Calculated properties

vdW-DF2 gives CdHgI4 (P-4m2) a calculated largest Eg near the Fermi energy of 1.274 eV and a calculated E_gap (HOMO-LUMO) of 1.274 eV.

TPSS gives the point defect Al_Ir in rutile-type iridium oxide (1 in 8) (remark: doubtful: it includes the strain energy of another functional's geometry) a substitutional energy of -5.8 eV.